Computed values

According to SCAN+rVV10, Ga6TeSe2S3 (P3m1) has a 50th-percentile optical transition energy of 5.157 eV.